First-principles data

[r²SCAN] hydrogen interstitial in an amorphous HfO2 capacitor stack with Pt(111) electrodes, 3.0 Å into the electrode, measured from interface 1, 9.9×10¹³/cm² (remark: one site in one model): distance from the H atom to its nearest bonded neighbour, Pt = 1.8 Å, Bader charge on H = -0.05 e